Calculated properties

tetragonal CuPt<sub>4</sub> (I4/m, tetragonal), -1.6% biaxial strain parallel to (001) by DFT-PBEsol (remark: without LO-TO splitting) => top zone-centre optical mode 197 1/cm
hexagonal F<sub>6</sub>InThTl (P-6, hexagonal), +3% (0001) biaxial strain, out-of-plane dimension fixed by hybrid DFT (HSE06) (remark: without LO-TO splitting) => top zone-centre optical mode 431 1/cm
monoclinic MgS<sub>2</sub>Te<sub>2</sub>Zn<sub>3</sub> (C2, monoclinic), ε_[100] = -1.6%, uniaxial by hybrid DFT (HSE06) (remark: without LO-TO splitting) => top zone-centre optical mode 345 1/cm
rhombohedral Nb<sub>4</sub>Ti (R-3m, rhombohedral) by DFT (r2SCAN) (remark: without LO-TO splitting) => top zone-centre optical mode 209 1/cm
orthorhombic BiCa<sub>2</sub>MgSb (Cmc2<sub>1</sub>, orthorhombic) by DFT (r2SCAN) (remark: without LO-TO splitting) => top zone-centre optical mode 258 1/cm
tetragonal Cu<sub>8</sub>NiPt (P4/m, tetragonal), +1.6% biaxial strain parallel to (001) by EAM (force field) (remark: without LO-TO splitting) => top zone-centre optical mode 283 1/cm
Pd4Ga (Cmmm), on the lattice of Pd4Si by DFT (r2SCAN) (remark: without LO-TO splitting) => top zone-centre optical mode 265 1/cm
Ga4PAsSb2 (P-4m2) by DFT-PBEsol (remark: without LO-TO splitting) => top zone-centre optical mode 321 1/cm
rhombohedral F<sub>6</sub>InNa<sub>2</sub>Tl (R3, rhombohedral), under +3% shear between [0001] and [11-20] by DFT (r2SCAN) (remark: without LO-TO splitting) => top zone-centre optical mode 472 1/cm
trigonal Hg<sub>3</sub>Mg<sub>2</sub>Te<sub>8</sub>Zn<sub>3</sub> (P3m1, trigonal) by PET-OMAD-S+D3(BJ) (machine-learned potential) (remark: without LO-TO splitting) => top zone-centre optical mode 287 1/cm
cubic HfMgPd<sub>2</sub> (Fm-3m, cubic) by DFT (LDA) (remark: without LO-TO splitting) => top zone-centre optical mode 277 1/cm
hexagonal GeLa<sub>2</sub>Ni<sub>3</sub> (P-6m2, hexagonal), +0.5% biaxial strain parallel to (0001) by DFT-PBEsol (remark: without LO-TO splitting) => top zone-centre optical mode 243 1/cm